Simulation summary

formula  symmetry  case  theory  result
In7As3Sb4  C2/m  substitutional Hg on the In site (HgIn) (next to 1 As and 5 Sb), 1 in 21  PET-OMAD-S (machine-learned potential)  substitution energy 0.27 eV
InGaAlSb3  P3m1  neutral F interstitial defect (F_i), 36-atom cell, from the pure elements  r2SCAN  formation energy -3.32 eV
ordered NbWGe1.5Si2.5  Pmm2  substitutional Sb on the Ge site (SbGe) (site 2 of 3), 1 in 6  GAM  substitution energy 1.24 eV
Nb5Se4  I4/m  substitutional Ti on the Nb site (TiNb) (7-fold site), 1 in 15  r2SCAN  lattice constant a 9.913 Å; lattice constant c 3.463 Å; mean distance from the doped site to its 7 nearest neighbours 2.695 Å; change in volume per atom -0.247 %